Ge2NY4 (0 0 1) surface (I4/mmm, no. 139), film 22.6 angstroms in thickness by r²SCAN+rVV10 → electronic DOS in a window of about ±0.2 eV centered on the Fermi energy 0.696 states/eV per atom
Hf3N8Nb2Zr3 (C2/m, no. 12), neutral Nb monovacancy, relative to the pure elements, supercell of 48 atoms by r²SCAN+SOC (remark: doubtful: it includes the strain energy of another functional's geometry) → formation energy E_f 0.46 eV
IO6PtRb (11-20) surface (P312, no. 149), film 5.2 angstroms in thickness by r²SCAN+D3(BJ) → CBM depth below vacuum 4.73 eV
Al3Cu3Ni2 (P-62m, no. 189), In replacing Al, site fraction 1/9 by BEEF-vdW → energy of substitution 1.30 eV
WV2O6 (P42/mnm), (100) surface, 9.3 Å film by r2SCAN (remark: doubtful: the run may have ended in a false, metastable or unconverged electronic or spin state) → net magnetization 0.44 Bohr magnetons per atom
AuMg6Zn (I4/mmm, no. 139) by r2SCAN → formation energy from the elements -0.18 eV per atom
GeInS3 (P-31m, no. 162), two-dimensional structure, 4-layer slab by LDA → CBM depth below vacuum 5.09 eV
cubic perovskite potassium nickel trifluoride by LDA → max. atomic spin moment ms 1.418 Bohr magnetons [experiment: ordered moment 1.9 μB (perovskite, for Ni, neutron diffraction)]
AgAsCs2 (Cmcm, no. 63) by HSE06 → formation energy from the elements -0.42 eV per atom
Ir5Mo4V (1 1 0) surface (P4/mmm, no. 123), film 5.8 angstroms in thickness by HSE06 → electronic DOS in a window of about ±0.2 eV centered on the Fermi energy 0.759 states/eV per atom
Co6Ga5Ge (Cmmm, no. 65), neutral Co monovacancy (next to 6 Co, 6 Ga and 2 Ge), relative to the pure elements, supercell of 36 atoms by r2SCAN → formation energy E_f 0.16 eV
alpha-germanium monoselenide (Pnma, no. 62), Br replacing Se, site fraction 1/16 by HSE06 (remark: doubtful: it includes the strain energy of another functional's geometry) → energy of substitution 0.94 eV
Y3Ir2In4 (P-6), neutral Y vacancy, 27-atom cell by PBEsol → electronic DOS in a window of about ±0.4 eV centered on the Fermi energy 0.622 states/eV per atom
AuNi6Zn5 (P2/m, no. 10), neutral Zn monovacancy (next to 2 Au, 8 Ni and 2 Zn), relative to the pure elements, supercell of 24 atoms by optB86b-vdW (remark: doubtful: it includes the strain energy of another functional's geometry) → formation energy E_f 2.06 eV
Nb4W3 (P1), neutral W-on-Nb antisite (site 2 of 4), 35-atom cell by HSE06 → electronic DOS in a window of about ±0.4 eV centered on the Fermi energy 0.657 states/eV per atom
GaInLa2 (P4/mmm, no. 123), Cu replacing Ga, site fraction 1/8 by MACE-MPA-0 (machine-learned potential) → energy of substitution 0.92 eV